Na2ZnSn4Ge (Cc) by HSE06 hybrid DFT -> calculated smallest direct gap 0.98 eV
lithium gallate (LiGaO2) (Cm) by HSE06 hybrid DFT -> calculated smallest direct gap 3.34 eV, D_calc 4.22 g/cm3, signed distance to the hull of all other phases (positive above) 24 meV/atom; vs experiment: LiGaO2 (orthorhombic, Pna21): band gap 5.6 eV; LiGaO2 (orthorhombic, class 2mm, Pna21): density 4.19 g/cm³
TlCu3In6SiTe13 (P1) by r2SCAN+rVV10 -> calculated smallest direct gap 0.78 eV
NbV3O10 (I4/mmm) by HSE06 hybrid DFT -> calculated smallest direct gap 1.75 eV
OsBeGe (I4mm) by HSE06 hybrid DFT -> calculated smallest direct gap 2.20 eV, calculated band gap with SOC 0.91 eV
CdZn2Sb3 (Pbca) by HSE06 hybrid DFT -> calculated smallest direct gap 0.88 eV
V3WS6 (P6322) by HSE06 hybrid DFT -> calculated smallest direct gap 1.03 eV
LiInSeS (P3m1) by r2SCAN meta-GGA -> calculated smallest direct gap 2.22 eV